First-principles data

r²SCAN predicts that SrCa2As2P in Amm2 has an energy of mixing from Ca3As2P and Sr3As2P in the P-62m structure of 11.07 meV/atom.
TM predicts that Pb substituting for Ag in orthorhombic AgIrMo₅Ti in Pmm2, orthorhombic (on 1 of 4 sublattice sites) (remark: doubtful: it includes the strain energy of another functional's geometry) has a substitution energy of 0.05 eV.